Relaxed structures from a DFT study of these cases:
- the Σ3 (111)[1-10] symmetric tilt grain boundary in fluorite CoSi2; pulled along its normal at 0 K with the lateral lattice held, 30-site bicrystal 3.8 Å across at its narrowest with boundaries 15 Å apart
- a perfect crystal of fluorite CoSi2; pulled normal to (111) at 0 K with the lateral lattice held and no shear, in its smallest cell

They can include metastable forms, forms that only their symmetry keeps from distorting, and reference structures, such as a clean host or a free molecule. Many lattices were held, and may come from another functional. Learned potentials proposed many of the starting structures, and made any amorphous part.

A periodic cell (10 Co and 20 Si atoms), relaxed in r2SCAN with the lattice held, which leaves a tensile stress of 0.2 GPa along z:
30
Lattice="3.7575 0 0 1.8788 3.2541 0 0 0 30.4839" pbc="T T T"
Si 2.817 2.712 1.13
Si 2.817 0.543 2.588
Co 2.817 2.712 3.283
Si 4.696 1.628 4.164
Si 2.817 2.712 5.639
Co 4.695 1.628 6.424
Si 2.816 0.543 7.207
Si 4.695 1.628 8.643
Co 2.817 0.543 9.579
Si 2.817 2.713 10.273
Co 4.695 1.628 11.042
Si 2.816 0.543 11.945
Si 4.695 1.628 13.345
Co 2.817 0.543 14.203
Si 2.817 2.713 14.952
Si 2.817 0.543 16.372
Si 2.817 2.713 17.829
Co 2.817 0.543 18.525
Si 4.696 1.628 19.406
Si 2.817 0.543 20.88
Co 4.695 1.628 21.666
Si 2.817 2.712 22.449
Si 4.696 1.627 23.884
Co 2.817 2.712 24.821
Si 2.817 0.543 25.515
Co 4.696 1.627 26.284
Si 2.817 2.712 27.187
Si 4.696 1.627 28.587
Co 2.817 2.712 29.445
Si 2.817 0.543 30.194

A periodic cell (10 Co and 20 Si atoms), relaxed in r2SCAN with the lattice held, which leaves a tensile stress of 10.1 GPa along z:
30
Lattice="3.7575 0 0 1.8788 3.2541 0 0 0 31.3984" pbc="T T T"
Si 2.815 2.71 1.16
Si 2.816 0.541 2.669
Co 2.816 2.71 3.363
Si 4.694 1.626 4.302
Si 2.815 2.709 5.784
Co 4.694 1.624 6.61
Si 2.815 0.539 7.437
Si 0.937 1.624 8.886
Co 2.816 0.539 9.862
Si 2.816 2.708 10.578
Co 0.937 1.623 11.4
Si 2.816 0.539 12.318
Si 0.937 1.623 13.739
Co 2.816 0.538 14.64
Si 2.816 2.708 15.395
Si 2.816 0.538 16.859
Si 2.817 2.708 18.368
Co 2.817 0.539 19.062
Si 0.938 1.623 20.001
Si 2.817 0.539 21.483
Co 0.938 1.623 22.309
Si 2.816 2.708 23.135
Si 4.694 1.624 24.585
Co 2.816 2.709 25.561
Si 2.815 0.54 26.276
Co 4.694 1.624 27.098
Si 2.816 2.709 28.017
Si 4.694 1.624 29.438
Co 2.815 2.709 30.339
Si 2.815 0.54 31.094

A periodic cell (10 Co and 20 Si atoms), relaxed in r2SCAN with the lattice held, which leaves a tensile stress of 18.1 GPa along z:
30
Lattice="3.7575 0 0 1.8788 3.2541 0 0 0 32.313" pbc="T T T"
Si 2.818 2.716 1.191
Si 2.818 0.547 2.746
Co 2.818 2.717 3.442
Si 4.697 1.632 4.431
Si 2.817 2.715 5.927
Co 4.695 1.631 6.786
Si 2.816 0.546 7.65
Si 4.694 1.631 9.118
Co 2.816 0.546 10.138
Si 2.816 2.715 10.886
Co 4.695 1.631 11.764
Si 2.816 0.546 12.7
Si 4.695 1.631 14.142
Co 2.816 0.546 15.083
Si 2.816 2.716 15.846
Si 2.816 0.545 17.348
Si 2.816 2.714 18.903
Co 2.816 0.544 19.599
Si 4.695 1.629 20.587
Si 2.817 0.545 22.084
Co 4.696 1.63 22.943
Si 2.817 2.715 23.807
Si 4.697 1.631 25.275
Co 2.818 2.715 26.294
Si 2.818 0.546 27.042
Co 4.697 1.631 27.919
Si 2.818 2.715 28.855
Si 4.696 1.631 30.297
Co 2.818 2.716 31.238
Si 2.818 0.547 32.003

A periodic cell (10 Co and 20 Si atoms), relaxed in r2SCAN with the lattice held, which leaves a tensile stress of 24.1 GPa along z:
30
Lattice="3.7575 0 0 1.8788 3.2541 0 0 0 33.2275" pbc="T T T"
Si 2.82 2.717 1.228
Si 2.82 0.548 2.821
Co 2.82 2.717 3.522
Si 4.699 1.633 4.552
Si 2.82 2.718 6.068
Co 4.699 1.633 6.955
Si 2.82 0.548 7.853
Si 4.699 1.633 9.339
Co 2.82 0.547 10.402
Si 2.82 2.717 11.192
Co 4.699 1.632 12.139
Si 2.82 0.547 13.092
Si 4.698 1.632 14.553
Co 2.819 0.547 15.533
Si 2.819 2.717 16.311
Si 2.819 0.548 17.841
Si 2.819 2.718 19.434
Co 2.819 0.548 20.135
Si 4.698 1.634 21.165
Si 2.819 0.549 22.681
Co 4.698 1.634 23.568
Si 2.819 2.719 24.466
Si 4.698 1.634 25.952
Co 2.82 2.719 27.015
Si 2.82 0.549 27.806
Co 4.698 1.634 28.753
Si 2.82 2.718 29.706
Si 4.698 1.632 31.167
Co 2.82 2.717 32.147
Si 2.82 0.547 32.925

A periodic cell (10 Co and 20 Si atoms), relaxed in r2SCAN with the lattice held, which leaves a tensile stress of 27.9 GPa along z:
30
Lattice="3.7575 0 0 1.8788 3.2541 0 0 0 34.142" pbc="T T T"
Si 2.821 2.715 1.268
Si 2.821 0.546 2.881
Co 2.821 2.716 3.602
Si 0.943 1.631 4.667
Si 2.822 2.716 6.192
Co 0.944 1.632 7.111
Si 2.822 0.547 8.041
Si 0.943 1.631 9.537
Co 2.821 0.546 10.638
Si 2.822 2.716 11.484
Co 0.943 1.632 12.53
Si 2.822 0.547 13.51
Si 0.943 1.631 14.978
Co 2.822 0.547 15.994
Si 2.822 2.716 16.8
Si 2.822 0.546 18.341
Si 2.822 2.715 19.955
Co 2.823 0.546 20.675
Si 0.944 1.631 21.74
Si 2.823 0.547 23.266
Co 0.944 1.631 24.185
Si 2.823 2.716 25.115
Si 0.943 1.63 26.611
Co 2.821 2.714 27.712
Si 2.821 0.545 28.561
Co 0.942 1.63 29.599
Si 2.821 2.715 30.579
Si 0.941 1.63 32.048
Co 2.82 2.715 33.063
Si 2.82 0.545 33.868

A periodic cell (10 Co and 20 Si atoms), relaxed in r2SCAN with the lattice held, which leaves a tensile stress of 28.7 GPa along z:
30
Lattice="3.7575 0 0 1.8788 3.2541 0 0 0 34.5993" pbc="T T T"
Si 2.822 2.718 1.303
Si 2.822 0.549 2.917
Co 2.822 2.718 3.658
Si 0.943 1.633 4.732
Si 2.822 2.718 6.255
Co 0.943 1.633 7.195
Si 2.822 0.548 8.13
Si 0.943 1.632 9.634
Co 2.821 0.547 10.744
Si 2.821 2.717 11.587
Co 0.943 1.632 12.744
Si 2.822 0.547 13.738
Si 0.943 1.632 15.202
Co 2.822 0.547 16.235
Si 2.822 2.717 17.062
Si 2.822 0.549 18.6
Si 2.822 2.719 20.213
Co 2.822 0.55 20.954
Si 0.944 1.635 22.029
Si 2.823 0.55 23.552
Co 0.944 1.635 24.491
Si 2.823 2.72 25.428
Si 0.944 1.634 26.93
Co 2.823 2.718 28.039
Si 2.823 0.549 28.885
Co 0.945 1.634 30.045
Si 2.823 2.719 31.04
Si 0.944 1.634 32.503
Co 2.822 2.718 33.536
Si 2.822 0.549 34.365

A periodic cell (10 Co and 20 Si atoms), relaxed in PBEsol with the lattice held, which leaves a compressive stress of 0.4 GPa along z:
30
Lattice="3.7572 0 0 1.8786 3.2538 0 0 0 30.4809" pbc="T T T"
Si 2.814 2.709 1.122
Si 2.814 0.54 2.581
Co 2.814 2.709 3.28
Si 4.693 1.625 4.151
Si 2.814 2.709 5.63
Co 4.693 1.625 6.412
Si 2.814 0.54 7.194
Si 4.693 1.625 8.63
Co 2.815 0.54 9.567
Si 2.815 2.71 10.263
Co 4.694 1.625 11.028
Si 2.815 0.54 11.934
Si 4.693 1.625 13.337
Co 2.815 0.54 14.19
Si 2.815 2.71 14.938
Si 2.815 0.541 16.362
Si 2.815 2.71 17.822
Co 2.815 0.541 18.52
Si 4.693 1.625 19.392
Si 2.815 0.54 20.871
Co 4.693 1.625 21.653
Si 2.815 2.709 22.435
Si 4.694 1.625 23.871
Co 2.815 2.709 24.808
Si 2.815 0.54 25.505
Co 4.694 1.625 26.269
Si 2.815 2.709 27.176
Si 4.694 1.625 28.579
Co 2.815 2.709 29.431
Si 2.815 0.54 30.179

A periodic cell (10 Co and 20 Si atoms), relaxed in PBEsol with the lattice held, which leaves a tensile stress of 9.1 GPa along z:
30
Lattice="3.7572 0 0 1.8786 3.2538 0 0 0 31.3953" pbc="T T T"
Si 2.807 2.711 1.153
Si 2.808 0.542 2.663
Co 2.808 2.711 3.36
Si 4.686 1.627 4.288
Si 2.807 2.711 5.776
Co 4.685 1.626 6.596
Si 2.806 0.542 7.422
Si 4.685 1.626 8.874
Co 2.806 0.541 9.851
Si 2.806 2.711 10.572
Co 4.685 1.626 11.39
Si 2.806 0.542 12.31
Si 4.684 1.626 13.734
Co 2.806 0.541 14.63
Si 2.806 2.71 15.382
Si 2.807 0.541 16.851
Si 2.808 2.71 18.36
Co 2.808 0.541 19.057
Si 4.686 1.626 19.986
Si 2.807 0.541 21.474
Co 4.685 1.626 22.294
Si 2.807 2.711 23.119
Si 4.685 1.626 24.572
Co 2.807 2.711 25.548
Si 2.807 0.542 26.269
Co 4.685 1.626 27.088
Si 2.807 2.711 28.007
Si 4.685 1.627 29.432
Co 2.807 2.711 30.327
Si 2.807 0.542 31.08

A periodic cell (10 Co and 20 Si atoms), relaxed in PBEsol with the lattice held, which leaves a tensile stress of 17.0 GPa along z:
30
Lattice="3.7572 0 0 1.8786 3.2538 0 0 0 32.3097" pbc="T T T"
Si 2.806 2.711 1.188
Si 2.807 0.542 2.743
Co 2.807 2.711 3.443
Si 4.686 1.626 4.42
Si 2.806 2.71 5.925
Co 4.684 1.626 6.776
Si 2.806 0.541 7.639
Si 4.685 1.625 9.112
Co 2.806 0.54 10.13
Si 2.806 2.709 10.885
Co 4.685 1.625 11.756
Si 2.806 0.54 12.692
Si 4.684 1.625 14.139
Co 2.806 0.54 15.074
Si 2.806 2.709 15.835
Si 2.806 0.54 17.343
Si 2.807 2.71 18.898
Co 2.807 0.541 19.597
Si 4.685 1.625 20.574
Si 2.806 0.541 22.079
Co 4.684 1.625 22.931
Si 2.806 2.71 23.793
Si 4.684 1.625 25.267
Co 2.807 2.71 26.285
Si 2.806 0.541 27.039
Co 4.686 1.625 27.911
Si 2.806 2.71 28.847
Si 4.684 1.626 30.294
Co 2.806 2.711 31.229
Si 2.806 0.541 31.99

A periodic cell (10 Co and 20 Si atoms), relaxed in PBEsol with the lattice held, which leaves a tensile stress of 22.8 GPa along z:
30
Lattice="3.7572 0 0 1.8786 3.2538 0 0 0 33.2242" pbc="T T T"
Si 2.805 2.707 1.219
Si 2.805 0.538 2.813
Co 2.805 2.707 3.52
Si 4.683 1.622 4.538
Si 2.804 2.707 6.063
Co 4.682 1.622 6.945
Si 2.804 0.538 7.838
Si 4.682 1.622 9.334
Co 2.804 0.538 10.393
Si 2.804 2.708 11.189
Co 4.683 1.624 12.12
Si 2.805 0.539 13.075
Si 4.683 1.624 14.544
Co 2.805 0.539 15.514
Si 2.805 2.708 16.292
Si 2.805 0.539 17.831
Si 2.804 2.707 19.425
Co 2.804 0.538 20.132
Si 4.683 1.622 21.15
Si 2.804 0.537 22.676
Co 4.682 1.622 23.557
Si 2.804 2.706 24.451
Si 4.682 1.622 25.947
Co 2.804 2.706 27.005
Si 2.804 0.537 27.803
Co 4.683 1.621 28.732
Si 2.805 2.706 29.687
Si 4.684 1.622 31.156
Co 2.806 2.707 32.127
Si 2.805 0.537 32.905

A periodic cell (10 Co and 20 Si atoms), relaxed in PBEsol with the lattice held, which leaves a tensile stress of 26.5 GPa along z:
30
Lattice="3.7572 0 0 1.8786 3.2538 0 0 0 34.1386" pbc="T T T"
Si 2.807 2.709 1.252
Si 2.807 0.54 2.884
Co 2.807 2.709 3.614
Si 4.685 1.625 4.662
Si 2.806 2.709 6.204
Co 4.684 1.625 7.122
Si 2.806 0.54 8.035
Si 4.685 1.625 9.556
Co 2.807 0.539 10.649
Si 2.807 2.709 11.489
Co 4.686 1.624 12.476
Si 2.808 0.539 13.461
Si 4.687 1.624 14.948
Co 2.808 0.54 15.944
Si 2.808 2.709 16.761
Si 2.808 0.54 18.322
Si 2.808 2.71 19.952
Co 2.808 0.54 20.684
Si 4.686 1.625 21.732
Si 2.807 0.54 23.274
Co 4.685 1.624 24.192
Si 2.807 2.709 25.107
Si 4.687 1.624 26.625
Co 2.81 2.71 27.717
Si 2.809 0.54 28.56
Co 4.687 1.624 29.543
Si 2.808 2.709 30.53
Si 4.687 1.625 32.017
Co 2.809 2.709 33.012
Si 2.808 0.54 33.83

A periodic cell (10 Co and 20 Si atoms), relaxed in PBEsol with the lattice held, which leaves a tensile stress of 29.0 GPa along z:
30
Lattice="3.7572 0 0 1.8786 3.2538 0 0 0 35.053" pbc="T T T"
Si 2.809 2.704 1.281
Si 2.809 0.536 2.975
Co 2.809 2.705 3.712
Si 4.687 1.62 4.785
Si 2.808 2.704 6.348
Co 4.686 1.62 7.293
Si 2.808 0.535 8.225
Si 4.686 1.62 9.77
Co 2.808 0.536 10.888
Si 2.809 2.705 11.789
Co 4.687 1.62 12.824
Si 2.809 0.536 13.853
Si 4.688 1.621 15.355
Co 2.81 0.536 16.361
Si 2.81 2.705 17.248
Si 2.809 0.535 18.807
Si 2.809 2.704 20.503
Co 2.809 0.535 21.239
Si 4.688 1.619 22.312
Si 2.809 0.534 23.874
Co 4.687 1.618 24.82
Si 2.809 2.703 25.752
Si 4.687 1.619 27.296
Co 2.809 2.704 28.415
Si 2.809 0.534 29.315
Co 4.688 1.619 30.35
Si 2.809 2.704 31.378
Si 4.688 1.62 32.881
Co 2.809 2.704 33.887
Si 2.809 0.535 34.774

A periodic cell (10 Co and 20 Si atoms), relaxed in PBEsol with the lattice held, which leaves a tensile stress of 29.2 GPa along z:
30
Lattice="3.7572 0 0 1.8786 3.2538 0 0 0 35.2816" pbc="T T T"
Si 2.802 2.704 1.271
Si 2.802 0.535 3.045
Co 2.803 2.704 3.742
Si 4.681 1.62 4.829
Si 2.801 2.704 6.405
Co 4.68 1.62 7.339
Si 2.801 0.535 8.285
Si 4.68 1.62 9.824
Co 2.802 0.536 10.931
Si 2.802 2.705 11.863
Co 4.681 1.62 12.882
Si 2.802 0.536 13.938
Si 4.681 1.621 15.442
Co 2.801 0.536 16.433
Si 2.802 2.705 17.379
Si 2.802 0.536 18.911
Si 2.802 2.705 20.681
Co 2.803 0.536 21.379
Si 4.681 1.62 22.466
Si 2.802 0.534 24.043
Co 4.68 1.618 24.977
Si 2.802 2.702 25.921
Si 4.68 1.617 27.463
Co 2.801 2.702 28.572
Si 2.802 0.533 29.503
Co 4.681 1.617 30.523
Si 2.803 2.702 31.579
Si 4.681 1.618 33.083
Co 2.802 2.703 34.074
Si 2.802 0.534 35.023

A periodic cell (10 Co and 20 Si atoms), relaxed in RPBE with the lattice held, which leaves a compressive stress of 0.6 GPa along z:
30
Lattice="3.8079 0 0 1.9039 3.2977 0 0 0 30.8925" pbc="T T T"
Si 2.853 2.745 1.143
Si 2.853 0.546 2.612
Co 2.853 2.745 3.322
Si 4.757 1.645 4.21
Si 2.853 2.744 5.706
Co 0.949 1.644 6.498
Si 2.853 0.545 7.295
Si 0.949 1.644 8.746
Co 2.853 0.545 9.697
Si 2.853 2.743 10.406
Co 0.949 1.644 11.194
Si 2.853 0.545 12.11
Si 0.949 1.644 13.526
Co 2.853 0.545 14.397
Si 2.853 2.744 15.159
Si 2.853 0.545 16.589
Si 2.853 2.744 18.058
Co 2.853 0.545 18.768
Si 4.757 1.645 19.656
Si 2.852 0.545 21.151
Co 4.756 1.645 21.944
Si 2.852 2.744 22.741
Si 4.756 1.644 24.192
Co 2.852 2.744 25.143
Si 2.852 0.545 25.852
Co 4.756 1.645 26.64
Si 2.852 2.744 27.556
Si 4.756 1.645 28.973
Co 2.852 2.744 29.843
Si 2.853 0.545 30.605

A periodic cell (10 Co and 20 Si atoms), relaxed in RPBE with the lattice held, which leaves a tensile stress of 7.7 GPa along z:
30
Lattice="3.8079 0 0 1.9039 3.2977 0 0 0 31.8193" pbc="T T T"
Si 2.851 2.742 1.174
Si 2.852 0.544 2.69
Co 2.851 2.742 3.399
Si 4.756 1.643 4.345
Si 2.852 2.743 5.847
Co 0.948 1.643 6.679
Si 2.852 0.544 7.522
Si 0.948 1.643 8.986
Co 2.852 0.543 9.979
Si 2.852 2.742 10.717
Co 0.948 1.643 11.563
Si 2.852 0.544 12.494
Si 0.949 1.643 13.929
Co 2.853 0.543 14.845
Si 2.853 2.742 15.612
Si 2.852 0.543 17.084
Si 2.851 2.742 18.6
Co 2.851 0.543 19.309
Si 4.755 1.643 20.255
Si 2.851 0.544 21.758
Co 4.755 1.643 22.589
Si 2.852 2.743 23.432
Si 4.756 1.644 24.896
Co 2.852 2.743 25.889
Si 2.852 0.545 26.627
Co 4.756 1.644 27.473
Si 2.852 2.743 28.404
Si 4.756 1.644 29.84
Co 2.852 2.743 30.755
Si 2.852 0.544 31.521

A periodic cell (10 Co and 20 Si atoms), relaxed in RPBE with the lattice held, which leaves a tensile stress of 14.5 GPa along z:
30
Lattice="3.8079 0 0 1.9039 3.2977 0 0 0 32.7461" pbc="T T T"
Si 2.854 2.737 1.204
Si 2.854 0.539 2.761
Co 2.854 2.737 3.476
Si 0.95 1.638 4.47
Si 2.854 2.737 5.985
Co 0.95 1.638 6.852
Si 2.854 0.538 7.734
Si 0.95 1.638 9.214
Co 2.853 0.539 10.251
Si 2.854 2.738 11.026
Co 0.95 1.639 11.932
Si 2.854 0.539 12.882
Si 0.95 1.638 14.336
Co 2.855 0.539 15.292
Si 2.854 2.737 16.072
Si 2.854 0.539 17.578
Si 2.854 2.736 19.135
Co 2.854 0.538 19.85
Si 0.951 1.637 20.845
Si 2.854 0.538 22.361
Co 0.951 1.637 23.227
Si 2.854 2.736 24.109
Si 0.95 1.637 25.589
Co 2.854 2.737 26.625
Si 2.854 0.538 27.399
Co 0.951 1.637 28.304
Si 2.854 2.737 29.254
Si 0.95 1.638 30.708
Co 2.854 2.738 31.665
Si 2.854 0.539 32.445

A periodic cell (10 Co and 20 Si atoms), relaxed in RPBE with the lattice held, which leaves a tensile stress of 19.4 GPa along z:
30
Lattice="3.8079 0 0 1.9039 3.2977 0 0 0 33.6729" pbc="T T T"
Si 2.851 2.737 1.244
Si 2.851 0.538 2.834
Co 2.851 2.737 3.564
Si 0.947 1.638 4.6
Si 2.851 2.737 6.127
Co 0.947 1.638 7.031
Si 2.851 0.539 7.946
Si 0.947 1.639 9.44
Co 2.851 0.539 10.519
Si 2.851 2.738 11.338
Co 0.947 1.638 12.31
Si 2.851 0.539 13.285
Si 0.948 1.638 14.754
Co 2.852 0.539 15.748
Si 2.852 2.737 16.55
Si 2.852 0.539 18.081
Si 2.853 2.738 19.671
Co 2.853 0.539 20.401
Si 0.949 1.639 21.437
Si 2.853 0.539 22.964
Co 0.949 1.638 23.867
Si 2.853 2.737 24.783
Si 0.949 1.638 26.277
Co 2.853 2.736 27.355
Si 2.853 0.538 28.173
Co 0.949 1.637 29.145
Si 2.852 2.736 30.121
Si 0.948 1.637 31.589
Co 2.851 2.736 32.583
Si 2.851 0.538 33.386

A periodic cell (10 Co and 20 Si atoms), relaxed in RPBE with the lattice held, which leaves a tensile stress of 22.6 GPa along z:
30
Lattice="3.8079 0 0 1.9039 3.2977 0 0 0 34.5996" pbc="T T T"
Si 2.849 2.743 1.279
Si 2.849 0.544 2.899
Co 2.849 2.743 3.653
Si 4.753 1.643 4.724
Si 2.849 2.742 6.259
Co 4.753 1.643 7.202
Si 2.849 0.544 8.149
Si 4.753 1.644 9.652
Co 2.849 0.545 10.765
Si 2.849 2.743 11.644
Co 4.753 1.645 12.678
Si 2.849 0.545 13.694
Si 4.754 1.645 15.168
Co 2.85 0.546 16.189
Si 2.85 2.744 17.044
Si 2.85 0.545 18.579
Si 2.849 2.743 20.2
Co 2.849 0.544 20.954
Si 4.753 1.643 22.025
Si 2.849 0.544 23.56
Co 4.753 1.643 24.503
Si 2.849 2.742 25.45
Si 4.753 1.643 26.953
Co 2.849 2.741 28.066
Si 2.849 0.543 28.945
Co 4.753 1.642 29.977
Si 2.849 2.742 30.993
Si 4.754 1.643 32.467
Co 2.85 2.743 33.489
Si 2.85 0.544 34.344

A periodic cell (10 Co and 20 Si atoms), relaxed in RPBE with the lattice held, which leaves a tensile stress of 24.6 GPa along z:
30
Lattice="3.8079 0 0 1.9039 3.2977 0 0 0 35.5264" pbc="T T T"
Si 2.845 2.74 1.315
Si 2.844 0.541 2.999
Co 2.843 2.74 3.754
Si 4.748 1.64 4.854
Si 2.844 2.739 6.4
Co 4.748 1.64 7.373
Si 2.844 0.541 8.346
Si 4.748 1.64 9.857
Co 2.844 0.542 10.997
Si 2.844 2.74 11.944
Co 4.749 1.641 13.043
Si 2.845 0.541 14.112
Si 4.748 1.641 15.588
Co 2.844 0.541 16.623
Si 2.844 2.74 17.57
Si 2.844 0.542 19.078
Si 2.845 2.741 20.761
Co 2.845 0.543 21.517
Si 4.749 1.641 22.617
Si 2.846 0.541 24.163
Co 4.75 1.64 25.136
Si 2.846 2.74 26.106
Si 4.75 1.641 27.621
Co 2.847 2.74 28.759
Si 2.847 0.542 29.693
Co 4.751 1.642 30.809
Si 2.847 2.742 31.876
Si 4.75 1.642 33.351
Co 2.847 2.742 34.389
Si 2.846 0.543 35.335

A periodic cell (1 Co and 2 Si atoms), relaxed in r2SCAN with the lattice held, which leaves a tensile stress of 0.3 GPa along z:
3
Lattice="-1.8788 -1.0847 3.068 1.8788 -1.0847 3.068 0 2.1694 3.068" pbc="T T T"
Co 0 0 0
Si 0 0 2.303
Si 0 0 6.901

A periodic cell (1 Co and 2 Si atoms), relaxed in r2SCAN with the lattice held, which leaves a tensile stress of 9.2 GPa along z:
3
Lattice="-1.8788 -1.0847 3.16 1.8788 -1.0847 3.16 0 2.1694 3.16" pbc="T T T"
Co 0 0 0
Si 0 0 2.343
Si 0 0 7.137

A periodic cell (1 Co and 2 Si atoms), relaxed in r2SCAN with the lattice held, which leaves a tensile stress of 16.0 GPa along z:
3
Lattice="-1.8788 -1.0847 3.2521 1.8788 -1.0847 3.2521 0 2.1694 3.2521" pbc="T T T"
Co 0 0 0
Si 0 0 2.38
Si 0 0 7.376

A periodic cell (1 Co and 2 Si atoms), relaxed in r2SCAN with the lattice held, which leaves a tensile stress of 19.5 GPa along z:
3
Lattice="-1.8788 -1.0847 3.3441 1.8788 -1.0847 3.3441 0 2.1694 3.3441" pbc="T T T"
Co 0 0 0
Si 0 0 2.406
Si 0 0 7.627
